Calculated properties

formula; symmetry; system; method; remark; result
Cr2 Mn3 Te8 (0001) surface; P-3m1, #164; terminated by a half layer of Cr, with 3 Te beneath; r2SCAN+rVV10; -; tensile surface stress averaged over directions 0.5 N/m
niobium arsenide (NbAs); I41md, #109; interstitial As (As_{i}) diffusion, path: the easiest that leads in all three directions; r2SCAN on a learned potential's paths; -; migration barrier in all three directions 0.59 eV
Al2 Ba5 Er2 O13 Zr1 (0001) surface; P63/mmc, #194; terminated by a half layer of BaO, with Al beneath; r²SCAN; 4f levels left out; "filled surface states above valence top 0.49 eV; tensile surface stress averaged over directions 0.0 N/m"
Mg1 P2 (001) surface; P43212, #96; Mg-terminated, with P beneath; r²SCAN; -; outer atoms move out from slab middle (Mg) -0.46 Å
Ba1 Mg2 P2 (001) surface; I4/mmm, #139; terminated by a half layer of Ba, with P beneath, from the bulk band edges; r²SCAN; -; electron affinity 0.8 eV
Ag2 Ba1 Se4 Sn1; I222, #23; La atom occupying a Ba lattice site (La_{Ba}); r2SCAN+rVV10 with HSE06 band edges; further charges may be stable; "transition level above valence band (+1/-1) 0.58 eV; transition level below conduction band (+1/-1) 0.28 eV"
chalcopyrite copper aluminum disulfide; I-42d, #122; Mg atom occupying an Al lattice site (Mg_{Al}), growth conditions most conducive to defect formation; r2SCAN with HSE06 band edges; -; formation energy with Fermi level in mid gap -0.23 eV
Be1 Ce3 Cr1 S7 (11-20) surface; P63, #173; Ce-terminated, with CeS2, 2 S, Ce and 2 S beneath, from the bulk band edges; r²SCAN; -; ionization energy 3.1 eV
Ba6In5N; R-3c; (10-11) surface, ending in half a plane of N over In; r²SCAN; -; surface energy 0.6 J/m²
rutile germanium dioxide; -; interstitial Cu (Cu_{i}) diffusion, q = +1; RPA+ on HSE06's orbitals; this method missed its lab check; migration barrier (along [0 0 1]) 0.07 eV
B3 Co1 W3 (100) surface; Cmcm, #63; B3 Co1 W3-terminated, with B3 Co1 W3 beneath; r²SCAN; -; work function 4.6 eV
Cl4 Li1 Ni1; P-1, #2; -; r2SCAN+U+rVV10; -; "theoretical layer band gap 0.53 eV; theoretical layer least direct gap 0.65 eV"
In1 Se3 Si1; C2/m, #12; P atom occupying a Se lattice site (P_{Se}), 4i site at (0.31, 0, 0.39), under the growth conditions most favorable for the defect; r2SCAN+rVV10 with HSE06 band edges; further charges may be stable; formation energy with Fermi level in mid gap 0.45 eV
Bi2 Ti1 Zr6 (11-20) surface; P-62m, #189; terminated by 2 Zr, with TiBi2 beneath; r²SCAN; -; work function 3.5 eV
dithorium oxide phosphate (Th2O(PO4)2); Cmce, #64; H interstitial (H_{i}), growth conditions most conducive to defect formation; r2SCAN with HSE06 band edges; -; "formation energy with Fermi level at valence band top (charge +1) -2.73 eV; formation energy with Fermi level at valence band top (charge -1) 6.21 eV"
barium metatantalate (BaTa2O6); Pmma, #51; (001) surface plane, terminated by a half layer of O, with O beneath, from the bulk band edges; HSE06; -; ionization energy 7.7 eV
Sr2ZnPdO5; Cmc21; Sr vacancy, site 4a at 0 0.1 0, in equilibrium with the phases into which the crystal would decompose; r2SCAN with HSE06 band edges; further charges may be stable; formation energy with Fermi level in mid gap 2.36 eV
Al1 Sr4 Zn3 (001) surface; Pmm2, #25; Sr-terminated, with Zn, Zn, Sr and Sr beneath; r²SCAN; -; work function 2.2 eV
barium zirconium borate (BaZr(BO3)2); R-3, #148; Er atom occupying a Ba lattice site (Er_{Ba}); r2SCAN with HSE06 band edges; -; "unpaired electrons outside 4f shells (charge +1) 0.00; unpaired electrons outside 4f shells (charge 0) 1; unpaired electrons outside 4f shells (charge -1) 0.00"
magnesium oxide (MgO); -; Ga atom occupying a Mg lattice site complexed with a Na atom occupying a Mg lattice site (Ga_{Mg}–Na_{Mg}); HSE06; -; "transition level above valence band (0/-2) 6.05 eV; transition level below conduction band (0/-2) 0.49 eV"
CsCl-type LiHg (100) surface; Pm-3m, #221; Li-terminated, with Hg beneath; r²SCAN; -; work function 2.8 eV
indium monotelluride (InTe); R3m, #160; I atom occupying a Te lattice site (I_{Te}), 3a site (0, 0, 0.49), most favorable growth conditions for the defect; r2SCAN+rVV10 with HSE06 band edges; -; formation energy with Fermi level in mid gap 0.89 eV
monoclinic Ba2BiSbO6 (31-1) surface; -; O-terminated, with O and O beneath, from the bulk band edges; HSE06; -; electron affinity 2.7 eV
scandium aluminate perovskite; Pnma, #62; Al interstitial (Al_{i}), growth conditions most conducive to defect formation; r2SCAN with HSE06 band edges; further charges may be stable; formation energy with Fermi level in mid gap 3.21 eV
thallium(III) selenide (Tl2Se3); C2/c, #15; (11-1) surface plane, Tl-terminated, with Tl and Se beneath; r2SCAN+rVV10; -; tensile surface stress averaged over directions 0.0 N/m
C8H40N4O16P4; P21/c; (010) surface, ending in H over H, CH (out of CH3), O (out of PO), H (out of H2N), O, HN (out of H2N), P (out of PO), 2 H (out of CH3), CHO and O; r2SCAN+rVV10; -; surface energy 0.3 J/m²
antiperovskite Co3CuN (111) surface; -; Co3Cu-terminated, with N beneath; r²SCAN; -; work function 4.9 eV
Ba3 O9 Sc4; R-3m, #166; O vacancy (V_{O}), Wyck. 18h, x/a = 0.16, y/b = 0.84, z/c = 0.78, allowed chemical potentials that minimize the defect's E_f; r2SCAN with HSE06 band edges; further charges may be stable; formation energy with Fermi level in mid gap -1.39 eV
tetragonal tungsten trioxide (001) surface; P4/nmm, #129; terminated by a half layer of O, with W beneath, from the bulk band edges; r²SCAN; -; ionization energy 7.9 eV
chalcopyrite CuInSe2; I-42d; F on Se's site; r2SCAN with HSE06 band edges; further charges may be stable; "transition level above valence band (+1/0) 0.75 eV; transition level below conduction band (+1/0) 0.01 eV"
CsCuBr3; C2221; (011) surface, ending in half a plane of Br over CuBr; r2SCAN+rVV10; -; moment within spheres of topmost atoms (Cu) 0.49 μB
Cd2 Mg2 Se3 Te1 (001) surface; C2, #5; terminated by a half layer of Cd, with Se beneath, from the bulk band edges; HSE06; -; ionization energy 6.7 eV